DFT results

At the transition-state theory on r²SCAN+rVV10 level, the reaction CoCp2 → Co(C5H5)* + C5H5* (CoCp2 = bis(cyclopentadienyl)cobalt) at a full inhibitor layer of aniline (bound by aniline → C6H6N* + ½ H2; 2.0 per nm²), less one molecule per cell, on clean Co(0001) (lateral cell area 1.47 nm², under 10 Pa of gas) (remark: not checked against measurements; from a constrained structure, not a true saddle; with estimated vibrations) shows a log10 of the net rate per site in s⁻¹, ignoring competing reactions (150 °C) of 4.3, a log10 of the net rate per site in s⁻¹, ignoring competing reactions (250 °C) of 4.2 and a log10 of the net rate per site in s⁻¹, ignoring competing reactions (350 °C) of 4.0.

At the PBEsol on r²SCAN geometries level, a single interstitial Au atom in a-Ru50Ta50 (geometry-optimized from the largest cavities, site average) (remark: the same calculation in r2SCAN missed its lab check; a learned potential made the glass; single hops understate the barrier to diffusion) shows a barrier of the easiest single hop of 1.48 eV.

According to RPBE//r²SCAN+rVV10, the etch step XeF2(g) → F (on 3 Nb) + XeF (on 3 Nb) (XeF2 breaking its Xe-F bond) on clean Nb(110) (surface unit cell of 1.23 nm²) (remark: not checked against measurements) has a reaction energy (from the separated reactants to the product) of -3.54 eV.

According to PBEsol on HSE06 geometries, interstitial F next to interstitial H in monoclinic ZrO2 (P21/c) (charge +1, spin 1/2, about C1 symmetry) has a net spin on all the F atoms of 0.09 electrons, a net spin on all the H atoms of 0.00 electrons, a net spin on all the O atoms of 0.92 electrons and a net spin on all the Zr atoms of -0.01 electrons.

According to CCSD(T)//ωB97X-D3(BJ), the gas-phase dissociative ionization e⁻ + VCp → V + Cp⁺ + 2 e⁻ (remark: not checked against measurements; a ground state's spin is unsure) has a thermochemical threshold energy at 0 K of 12.12 eV.

At the HSE06 level, O vacancy with added S near the amorphous HfO2/amorphous InGa3Zn2O8 interface (depth in a-InGa3Zn2O8 = 0.7 Å, relative to interface 1) (remark: one site in one model) shows a net spin moment (charge state 0) of 0.00 μB, a length of the S atom's shortest bond, to Zn (charge state 0) of 2.223 Å and an intrinsic atomic orbital (IAO) charge of the S atom (charge state 0) of -0.63 e.

At the r2SCAN level, orthorhombic antipolar ZrO2 (space group No. 61, Pbca) containing beryllium on 6.25% of its cation sites and charge-balancing oxygen vacancies on 3.12% of its O sites (fully relaxed, single Zr30Be2O62 SQS) (remark: not checked against measurements) shows a shortest edge of the pseudocubic cell of 5.064 Å, a middle edge of the pseudocubic cell of 5.116 Å and a longest edge of the pseudocubic cell of 5.236 Å.

At the HSE06 on r²SCAN geometries level, an O atom (bonded to 3 In; 2.90 Å from the defect) at interstitial H (charge -1; as H on metal; nearest metals In at 1.9 Å, In at 2.3 Å, Ga at 3.2 Å, In at 3.2 Å and In at 3.3 Å) in a-InGaZnO4 at a low density of 5.53 g/cm³ (remark: such values missed their lab check; a learned potential made the glass; usually not the lowest form at this charge) shows a quadrupole coupling C_Q of ¹⁷O of 5.63 MHz.

At the r²SCAN+rVV10 level, ZnEt2 adsorbed on amorphous Al2O3 with 7.2 F per nm² (coverage 0.45 per nm², intact) (remark: one small patch, and a learned potential made the glass; the surface is metastable, as it has a lower form; at best metastable, as a reacted form is lower in r2SCAN+rVV10; a bond of the surface opens) shows a deformation energy of the surface of 1.29 eV, a deformation energy of the adsorbate of 1.09 eV, an interaction energy of the deformed adsorbate and surface of -3.44 eV and a nonlocal dispersion term of the adsorption energy of -0.40 eV.

According to LAK on r²SCAN geometries, an O atom (bonded to 3 Ga; 2.99 Å from the defect) at an O vacancy (charge +2; the missing O was bonded to 3 Ga; nearest metals Ga at 2.1 Å, Ga at 2.1 Å, Ga at 2.3 Å, Ga at 2.7 Å and Ga at 3.1 Å) in a-Ga2O3 (remark: such values missed their lab check; a learned potential made the glass) has a quadrupole coupling C_Q of ¹⁷O of 3.94 MHz.

According to rev-vdW-DF2, atomic Cl adsorbed on Ni/Si-terminated NiSi(111) precovered with 2.6 Si per nm² (1.16 nm² cell) has a shortest bond from adsorbate Cl to surface Si of 2.10 Å.

At the HISS level, F on O's site in amorphous Ga-Zn oxide (Ga:Zn = 2:1) (at an O site originally bonded to Ga at 1.89 Å, Ga at 1.93 Å, Ga at 1.96 Å) (remark: a learned potential made the glass; not checked against measurements; one site in one model) shows a reaction energy of filling the O vacancy (negative if favourable) (from ½F2, charge 0 when empty and +1 when filled, Fermi level at the conduction band minimum) of -4.74 eV and a reaction energy of filling the O vacancy (negative if favourable) (from ½F2, charge +2 when empty and +1 when filled, Fermi level at the conduction band minimum) of -5.14 eV.